Computed values

RuAu2CuO4 in P2/m by r2SCAN+U (remark: without scattering by electrons or spins; metallic, and in good metals electrons carry most of the heat; the lattice part leaves out scattering by electrons, so may be too high) => κ_ph,a (300 K, r2SCAN+U BTE) 3.92 W/m·K, lattice contribution to the thermal conductivity along b at 300 K (Peierls–Boltzmann equation, r2SCAN with a Hubbard U correction) 6.53 W/m·K, c-axis lattice thermal conductivity at 300 K from the Boltzmann transport equation with r2SCAN+U 9.77 W/m·K, lattice thermal conductivity along the most conductive direction at 300 K (BTE, r2SCAN+U) 10.09 W/m·K, average lattice thermal conductivity of the isotopically pure crystal at 300 K (BTE, r2SCAN+U) 6.90 W/m·K
Li2Co(CO3)2 in P21/c by r2SCAN+U => calculated smallest direct band-gap energy E_g,dir 3.58 eV
Rh3NdB2 in P6/mmm by r²SCAN => shear modulus 97 GPa, Young modulus 254 GPa
Cu15Rh2Sr2 in R-3m by r²SCAN => ΔH_f 0.0 eV atom⁻¹
TiGeO4 in Cmmm by HSE => calculated smallest direct band-gap energy E_g,dir 2.90 eV, calculated band-gap energy (incl. SOC) 2.90 eV
Zn2TeSe in R3m by Boltzmann equation in r2SCAN => off-diagonal share of the lattice thermal conductivity at 300 K from r2SCAN Boltzmann transport 0.66 %, ratio of κ_L in the most conductive direction to that in the least conductive at 300 K (Boltzmann transport, r²SCAN) 1.05, lattice thermal conductivity along the least conductive direction at 300 K (BTE, r2SCAN) 10.89 W/m·K, average relative linewidth ⟨Γ/ω⟩ at 300 K from the r2SCAN phonon Boltzmann equation 1.05 %, r²SCAN-calculated mean κ_ph at 300 K 11.22 W/m·K
NiCoLaAs2 (201) in P4/nmm, spin polarisation off by r²SCAN => electron work function 3.4 eV
Ce2MgCu2 in P4/mbm by r²SCAN => crystallographic density D_x 6.12 g/cm³, ΔE vs. competing phases -6 meV per atom, E_coh per atom 3.61 eV atom⁻¹, total DOS at the Fermi energy 0.97 per eV per atom
2H-NbLiS2, temperature: 300, mass of: Li, mass: 1.0 by Boltzmann equation in r2SCAN, with Li's mass set to 1 => orientation-averaged phonon thermal conductivity at 300 K from the Boltzmann transport equation using r²SCAN and a modified mass for one element 27.21 W/m·K, lattice thermal conductivity along the most conductive direction at 300 K (BTE, r2SCAN, atomic mass of one element changed) 36.27 W/m·K, lowest directional κ_L at 300 K (r2SCAN, phonon BTE, mass of one element altered) 9.10 W/m·K, lattice thermal conductivity anisotropy κ_max/κ_min at 300 K with one element's mass changed (BTE, r2SCAN) 3.98, κ_lat (avg., isotopically pure, 300 K, r2SCAN-BTE, mass of one element modified) 27.95 W/m·K, mean relative phonon linewidth at 300 K (BTE, r2SCAN, one element's mass changed) 1.30 %
cesium telluride (Cs2Te) in Pnma by HSE06+D3 => net magnetization 0.0 μB per atom
pyrochlore yttrium ruthenate, double counting: following, bands: r2scan, kelvin: 600 by r2SCAN+DMFT at 600 K, paramagnetic, with an assumed rate for phonons => electrical resistivity at 600 K from dynamical mean-field theory 1006 μΩ cm, Seebeck coefficient S at T = 600 K from dynamical mean-field theory 11.9 uV/K
KTaO8P2 in P2_1/c by G0W0 with spin-orbit coupling => calculated energy band gap 7.5 eV
Ti3Li2O6 in Fddd by r2SCAN, from the optical spectrum => Drude plasma frequency 2.83 eV
Ca3Al2GeAs in Imm2 by anisotropic Eliashberg theory in PBEsol => anisotropic Eliashberg T_c 5.4 K
AlAgCs2Cl6 in Fm-3m, carriers: both by full matrix elements in PBEsol, on HSE06's bands => mobility of electrons from a full-matrix-element calculation 37 cm²/Vs, μ_p (full-matrix-element calculation) 1 cm²/Vs
LiAsTeO6 in P-31c, (0001) surface by r²SCAN => γ_surf 0.3 J/m²